We ran RPBE//rev-vdW-DF2 on *CH2C(O)CHCC(C)CC + *O → *CHC(O)CHCC(C)CC + *OH on Ru(10-11) and found that its activation energy relative to the separately adsorbed reactants is 1.19 eV.
We ran optB88-vdW//rev-vdW-DF2 on *MoO(OH) + *H → *MoO + *H2O on Mo(321) (remark: the same calculation in rev-vdW-DF2 missed its lab check; only an estimate, as no saddle converged) and found that its activation energy relative to the separately adsorbed reactants is 1.42 eV.